Calculated properties

InGa2N2As (P3m1) (at 15 GPa) was studied in DFT-r2SCAN, where its lowest Γ-point phonon frequency excluding acoustic modes (imaginary reported as negative) equals 47.74 cm^-1.
Within rVV10, Al4Te3SeAt4 (P1) (under 1 GPa pressure) is found to have a lowest Γ-point phonon frequency excluding acoustic modes (imaginary reported as negative) of 25.96 cm^-1.
SrSnS3 (C2/m) was studied in DFT-HSE06, where its lowest Γ-point phonon frequency excluding acoustic modes (imaginary reported as negative) equals -56.37 cm^-1.
Within SevenNet-l3i5 (machine-learned potential), MgCdZnMoO6 (R3) is found to have a lowest Γ-point phonon frequency excluding acoustic modes (imaginary reported as negative) of 58.49 cm^-1.